Computed values

Na$_{2}$SnH$_{6}$ (Fm-3m) by PBEsol -> lowest optical phonon at the zone centre (negative if imaginary) -440.2 cm⁻¹